{"compound": "rhombohedral CaY2ZrO6", "space_group": "No. 146", "method": "SevenNet-0+D3(BJ) (machine-learned potential)", "lowest zone-center optical phonon frequency (negative if imaginary) [1/cm]": 141.8}